Calculated properties

InTlF₆ (R3̄, No. 148); SCAN+rVV10; computed E_g 3.2 eV
Eu2AgAuAs2 (P-6m2); MS-PBEl; N(E) within ~0.2 eV of E_F 1.155 states/eV per atom; spin polarization around the Fermi energy 98.30 %; maximum local spin moment 6.589 μB
Ca₅In₄Al (P4/mmm, No. 123), constrained to the Ca₅Mg₄Al lattice; PBEsol; N(E) within ~0.2 eV of E_F 0.472 states/eV per atom; modulus of rigidity (Hill average) 18.64 GPa; VRH Young's modulus 45.57 GPa; single-crystal elastic constant C11 38.06 GPa; single-crystal elastic constant C12 22.72 GPa; single-crystal elastic constant C13 21.60 GPa
CoTiCl₆ (R3̄, No. 148), constrained to the MnTiCl₆ lattice; PBEsol; maximum local spin moment 2.399 μB